Calculated properties

* gaseous CoH(iPr-amd), name: (N,N'-diisopropylacetamidinato)hydridocobalt: PBE0-D3(BJ)//ωB97X-D3(BJ) (remark: not checked against measurements; the double hybrid and the other functionals disagree) electron affinity at the fixed neutral geometry 0.42 eV